Calculated properties

Compound & Symmetry & Case & Functional & Remark & Result \\
\hline
ScPtGa & P31m, No. 157 & Ge atom occupying a Ga lattice site (GeGa), sublattice concentration 1/9 & SevenNet-0 (machine-learned potential) & - & substitutional energy 0.01 eV \\
Cd₂ZnS₂Te & Imm2, No. 44 & - & GGA-PBEsol & - & theoretical E_g 0.48 eV \\
Ca₂Mg₂Cu & - & (112̄0)-oriented film, approximately 8 Å thick, indexed in the unit cell of the ordered structure & GGA-PBEsol & - & work function φ 3.35 eV \\
β-germanium nitride & P6₃/m, No. 176 & Zn atom occupying a Ge lattice site (ZnGe), sublattice concentration 1/18 & SOGGA & doubtful: it includes the strain energy of another functional's geometry & substitutional energy 3.66 eV \\
LaScNi2Sn2 & P-3m1 & (10-10) surface, 7.6 Å film & GGA-PBEsol & - & work function φ 4.58 eV \\
Si2CSn & Fmm2 & (100) surface, 16.5 Å film & PET-OMat-S (machine-learned potential) & - & surface energy per unit area 0.92 J/m² \\
WSeTe & Pmmn, No. 59 & two-dimensional (2D) nanosheet, layer count 1 & HSE & - & electron affinity (EA) 3.51 eV \\
Ru7Ge2Si5 & P4/mmm & Ga substituting for Si (site 2 of 3), 20% Ga & AM05 & - & DOS within ~0.4 eV of E_F 0.239 states/eV per atom \\
HfZr₂N & Cmc2₁, No. 36 & (100) surface plane, d_slab = 4.8 Å & r2SCAN+SOC & - & work function φ 3.23 eV \\
Zr3Ta2AlC2 & P3m1 & - & rev-vdW-DF2 & - & DOS within ~0.4 eV of E_F 0.638 states/eV per atom \\
ordered Cd₀.₈Hg₀.₂Se₀.₂Te₀.₈ & I4̄, No. 82 & In atom occupying a Cd lattice site (InCd), 25% In doping & LAK & - & theoretical maximum bandgap in the neighbourhood of the Fermi energy 0.497 eV; theoretical electronic gap between occupied and empty levels 0.000 eV \\
Mg₄GaSn & P4/mmm, No. 123 & (101) surface plane, d_slab = 3.8 Å & r²SCAN & - & work function φ 3.72 eV \\
RaCuB₂O₅ & C2, No. 5 & Al atom occupying a Cu lattice site (AlCu), 12.5% Al doping & HSE & doubtful: the k-mesh, or the interpolation on it, may be too coarse & theoretical electronic gap between occupied and empty levels 0.033 eV \\
PtNi₄Cu₄ & I4/mmm, No. 139 & - & PBEsol+DMFT & - & largest paramagnetic-state d-shell local moment at long times 0.272 μB; max. instantaneous d moment 1.011 μB; QP mass enhancement 1.891 \\
BaLa₃ & - & (112̄0)-oriented film, ≈11 Å thick, Ba → Eu substitution at the outermost Ba sites & HSE12s & - & net spin moment 0.67 μ_B/atom \\
VHf₃TaS₁₀ & P3m1, No. 156 & neutral vanadium-on-Hf antisite defect (site 1 of 3), 45-atom cell, μ_i = μ_i(pure element) & r2SCAN+D3(BJ) & - & E_f 2.65 eV \\